DFT results

PBEsol predicts that AsGaInP (Cm, monoclinic) (+1% strain applied along the [001] axis) has a strain energy of 0.658 meV atom⁻¹ and an axial stress under uniaxial loading (tensile positive) of 0.928 GPa.

PBEsol predicts that cubic aluminum nitride (F$\bar{4}$3m, cubic) (shear strain of +4.5% between the [110] and [001] directions) has a theoretical E$_{gap}$ of 3.0 eV. Experimentally, unstrained AlN (zincblende, F-43m) has a band gap of 5.4 eV (0 K).

PBEsol predicts that CaCoGe$_2$Ni (I$\bar{4}$m2, tetragonal) ((001) plane strained biaxially by -3%, remaining dimensions unchanged) has an avg. NN distance r$_{NN}$ of 2.438 Å, a shortest Ca nearest-neighbour distance of 3.001 Å and a distance from Ca to its farthest first-shell neighbor of 3.177 Å.

HSE06 predicts that Co$_3$Ni$_2$ (P4/mmm, tetragonal) (ε$_{biax}$ = +2.25% in the (110) plane) has a theoretical E$_{gap}$ of 0.0 eV.

HSE06 gives HfO$_{10}$TiZr$_3$ (R3m, rhombohedral) a theoretical E$_{gap}$ of 3.6 eV.

LDA predicts that Ti3PtSi4 (Pm) (+0.75% uniaxial strain along [001]) has a theoretical E$_{gap}$ of 0.0 eV.

LDA predicts that C$_3$ClN (P2$_1$/m, monoclinic) has an electron effective mass m* of 1.20 m_0.

r2SCAN+D3(BJ) gives C8H6N2O2Te4 (P-1) (+3% biaxial strain in the (010) plane, other dimensions held) an avg. NN distance r$_{NN}$ of 1.363 Å, a shortest Te nearest-neighbour distance of 2.033 Å and a distance from Te to its farthest first-shell neighbor of 2.094 Å.

rev-vdW-DF2 gives Bi$_3$O$_2$S$_3$ (I4/mmm, tetragonal) (pressurized to 1 GPa) a theoretical minimum direct band gap of 0.257 eV.

PBEsol predicts that CoNi$_5$PdPt (P4/mmm, tetragonal) (+1% strain applied along the [110] axis) has a net spin moment of 0.7 μB per atom.

r2SCAN gives W2Ru3Ni (Cm) (-2.4% biaxial strain in the (100) plane) a distance from Ni to its farthest first-shell neighbor of 3.115 Å and a strain perpendicular to the (100) plane of 3.270 %.

PET-OMAD-S (machine-learned potential) predicts that SrP (P63/mmc) (started as wurtzite) has a formation energy of -0.4 eV/atom.